## InGaZnO<sub>4</sub> with an amorphous structure, Zn atom (bonded to 3 O; 3.46 Å from the defect) at an O vacancy (charge +2; the missing O was bonded to 2 Ga and 1 Zn; nearest metals Ga at 2.3 Å, Zn at 2.4 Å, Ga at 2.4 Å, Ga at 3.1 Å and In at 3.5 Å)
LAK on r2SCAN geometries results
remark: such values missed their lab check; a learned potential made the glass
⁶⁷Zn NQCC (C_Q): 51.8 MHz

## amorphous In-Zn-O with In:Zn = 1:3, Zn atom (bonded to 5 O; 2.87 Å from the defect) at interstitial H (charge +1; as a hydroxyl; nearest metals Zn at 2.2 Å, Zn at 2.3 Å, In at 2.7 Å, In at 2.8 Å and Zn at 2.9 Å)
HSE06 on r2SCAN geometries results
remark: such values missed their lab check; a learned potential made the glass
⁶⁷Zn NQCC (C_Q): 18.4 MHz